Calculated properties

Q: What does r2SCAN meta-GGA give for vacancy-mediated Ru diffusion in rhodium monosilicide (RhSi) (Pnma) (substitutional on the Rh site, paired with a Rh vacancy, b < a < c setting) (remark: this method missed its lab check)?
A: The Q at fixed vacancy concentration is 2.79 eV.

Q: What does optB86b-vdW on r2SCAN geometries give for vacancy-mediated Ga diffusion in nickel disilicide (NiSi<sub>2</sub>) (Fm-3m) (substitutional on the Si site, paired with V_Si) (remark: the same calculation in r2SCAN missed its lab check; an upper bound)?
A: The Q at fixed vacancy concentration is 1.25 eV.

Task: estimate the RPBE on r2SCAN geometries result for vacancy-mediated Re diffusion in rhodium aluminide (RhAl) (Pm-3m) (substitutional on the Al site, paired with V_Al) (remark: the same calculation in r2SCAN missed its lab check).
Answer: Q at fixed vacancy concentration 3.04 eV

Task: estimate the PBEsol on r2SCAN geometries result for vacancy-mediated Sn diffusion in Ru1 Ti1 (Pm-3m) (substitutional on the Ti site, paired with V_Ti) (remark: the same calculation in r2SCAN missed its lab check; an upper bound).
Answer: Q at fixed vacancy concentration 2.63 eV

Task: estimate the optB86b-vdW on r2SCAN geometries result for vacancy-mediated Rh diffusion in titanium disilicide (TiSi<sub>2</sub>) (Fddd) (begun from Rh on an Si site and an Si vacancy, lowest pair with Rh relocated to an Ti site, axis convention c > b > a) (remark: the same calculation in r2SCAN missed its lab check).
Answer: Q at fixed vacancy concentration 0.18 eV

Q: What does optB86b-vdW on r2SCAN geometries give for vacancy-mediated Cd diffusion in Al1 N2 Ti1 (I4<sub>1</sub>/amd) (ordered-alloy cell, substitutional defect at N as a complex with a N monovacancy) (remark: the same calculation in r2SCAN missed its lab check)?
A: The Q at fixed vacancy concentration is 2.27 eV.

Q: What does r2SCAN meta-GGA give for vacancy-mediated Zr diffusion in molybdenum hemicarbide (Mo<sub>2</sub>C) (Pbcn) (substituting for Mo, with an Mo vacancy partner, cell setting a < c < b) (remark: this method missed its lab check)?
A: The Q at fixed vacancy concentration is 2.54 eV.

Task: estimate the r2SCAN meta-GGA result for vacancy-mediated Re diffusion in iridium(IV) oxide (IrO<sub>2</sub>) (P4<sub>2</sub>/mnm) (substitutional on the Ir site, paired with V_Ir) (remark: this method missed its lab check; a lower path may be missing).
Answer: Q at fixed vacancy concentration 4.28 eV

Q: What does r2SCAN meta-GGA give for vacancy-mediated In diffusion in iridium monosilicide (IrSi) (Pnma) (substitutional on the Si site, paired with a Si vacancy, b < a < c setting) (remark: this method missed its lab check; an upper bound)?
A: The Q at fixed vacancy concentration is 1.04 eV.

Task: estimate the RPBE on r2SCAN geometries result for vacancy-mediated Bi diffusion in niobium trialuminide (NbAl<sub>3</sub>) (I4/mmm) (substitutional on the Al site, paired with V_Al) (remark: the same calculation in r2SCAN missed its lab check).
Answer: Q at fixed vacancy concentration 0.24 eV

Task: estimate the r2SCAN meta-GGA result for vacancy-mediated W diffusion in Al1 Os1 (Pm-3m) (starting from W_Os + V_Os, lowest-energy pair with W moved to the Al site) (remark: this method missed its lab check; may not be converged with the cell's size; an upper bound).
Answer: Q at fixed vacancy concentration 2.49 eV

Task: estimate the r2SCAN meta-GGA result for Ta migration by the vacancy mechanism in Ni3Si (Pm-3m) (on Ni's site, paired with a vacancy of Ni) (remark: this method missed its lab check; an upper bound).
Answer: Q at fixed vacancy concentration 0.78 eV

Q: What does PBEsol on r2SCAN geometries give for vacancy-mediated Bi diffusion in tantalum(IV) carbide (TaC) (Fm-3m) (substitutional on the C site, paired with V_C) (remark: the same calculation in r2SCAN missed its lab check; may not be converged with the cell's size)?
A: The Q at fixed vacancy concentration is 3.58 eV.

Q: What does optB86b-vdW on r2SCAN geometries give for Bi migration by the vacancy mechanism in Nb2N (P-31m) (on Nb's site, paired with a vacancy of Nb) (remark: the same calculation in r2SCAN missed its lab check)?
A: The Q at fixed vacancy concentration is 2.49 eV.

Q: What does r2SCAN meta-GGA give for vacancy-mediated Pt diffusion in molybdenum monophosphide (MoP) (P-6m2) (substitutional on the Mo site, paired with V_Mo) (remark: this method missed its lab check; a structure wasn't relaxed in its final electronic state; a saddle isn't fully relaxed; an upper bound)?
A: The Q at fixed vacancy concentration is 3.44 eV.

Q: What does optB86b-vdW on r2SCAN geometries give for vacancy-mediated Os diffusion in nickel monoaluminide (NiAl) (Pm-3m) (starting from Os_Al + V_Al, lowest-energy pair with Os moved to the Ni site) (remark: the same calculation in r2SCAN missed its lab check; a lower, disordered structure isn't counted; an upper bound)?
A: The Q at fixed vacancy concentration is 1.63 eV.

Q: What does RPBE on r2SCAN geometries give for Ru migration by the vacancy mechanism in IrAl (Pm-3m) (starting from Ru on Al's site and a vacancy of Al, whose lowest pair has Ru moved to Ir's site) (remark: the same calculation in r2SCAN missed its lab check; an upper bound)?
A: The Q at fixed vacancy concentration is 1.82 eV.

Task: estimate the optB86b-vdW on r2SCAN geometries result for vacancy-mediated Os diffusion in divanadium nitride (V<sub>2</sub>N) (P-31m) (on the V sublattice, in a pair with one V vacancy) (remark: the same calculation in r2SCAN missed its lab check).
Answer: Q at fixed vacancy concentration 2.40 eV

Q: What does RPBE on r2SCAN geometries give for vacancy-mediated Zn diffusion in C1 N1 Ti2 (I4<sub>1</sub>/amd) (ordered-alloy cell, substitutional defect at Ti as a complex with a Ti monovacancy) (remark: the same calculation in r2SCAN missed its lab check)?
A: The Q at fixed vacancy concentration is 3.65 eV.

Q: What does optB86b-vdW on r2SCAN geometries give for vacancy-mediated K diffusion in ruthenium monoaluminide (RuAl) (Pm-3m) (substitutional on the Al site, paired with V_Al) (remark: the same calculation in r2SCAN missed its lab check; a structure wasn't relaxed in its final electronic state; a lower path may be missing; the vacancy wasn't relaxed in its final electronic state)?
A: The Q at fixed vacancy concentration is 1.79 eV.

Task: estimate the RPBE on r2SCAN geometries result for vacancy-mediated Hf diffusion in dititanium nitride (Ti<sub>2</sub>N) (P4<sub>2</sub>/mnm) (substitutional on the Ti site, paired with V_Ti) (remark: the same calculation in r2SCAN missed its lab check).
Answer: Q at fixed vacancy concentration 2.11 eV

Q: What does optB86b-vdW on r2SCAN geometries give for vacancy-mediated Co diffusion in ruthenium monosilicide (RuSi) (Pm-3m) (substitutional on the Ru site, paired with V_Ru) (remark: the same calculation in r2SCAN missed its lab check; an upper bound)?
A: The Q at fixed vacancy concentration is 3.39 eV.

Task: estimate the PBEsol on r2SCAN geometries result for vacancy-mediated Ru diffusion in hafnium(IV) carbide (HfC) (Fm-3m) (substitutional on the C site, paired with V_C) (remark: the same calculation in r2SCAN missed its lab check).
Answer: Q at fixed vacancy concentration 2.01 eV

Task: estimate the PBEsol on r2SCAN geometries result for vacancy-mediated Hf diffusion in columbium carbide (NbC) (Fm-3m) (substitutional on the Nb site, paired with V_Nb) (remark: the same calculation in r2SCAN missed its lab check; the ideal crystal is unstable in this method).
Answer: Q at fixed vacancy concentration 5.44 eV